First-principles data

formula; symmetry; functional; electron occupation of the 4d subshell per palladium atom; occupied Pd 4d band centre relative to E_F [eV]; electron occupation of the 4s subshell per arsenic atom; occupied As 4s band centre relative to E_F [eV]; electron occupation of the 4p subshell per arsenic atom; occupied As 4p band centre relative to E_F [eV]
SrPd2As; Pnma; DFT (r2SCAN); 9.5; -3.00; 1.6; -11.69; 4.0; -3.72